According to RPBE, diffusion of the pair of substitutional Al and a vacancy on Ni sites along the (110) twin boundary in MnP-type NiSi (remark: not checked against measurements) has a segregation energy from the same defect in bulk NiSi (negative if bound) of -0.92 eV.